crystal; symmetry; case; theory; result
RaZnTe2; Cmc21; -; r²SCAN; heat of formation -1.22 eV/atom
Na3BO3; Imm2; -; r²SCAN; heat of formation -2.12 eV/atom
LuTh2Te7; P21/m; without spin polarization; r²SCAN+rVV10; mean atomic volume 32.5 Å³/atom
TiNbN2; I41/amd; -; r²SCAN; mean atomic volume 10.1 Å³/atom